Computed values

1. HfNbInC (P-3m1): HISS calculated band gap 0.00 eV
2. Hf4ZnN2S (P-6m2): MACE-MPA-0 (machine-learned potential) lowest optical phonon at the zone centre (negative if imaginary) 50.15 cm⁻¹